Calculated properties

Compound  Symmetry  Theory  ΔHf [eV/atom]
ordered Cs0.5K0.5Cl0.5I0.5  R3m  LDA  -1.95
InSbPAs  Pmm2  PET-OMat-S (machine-learned potential)  0.02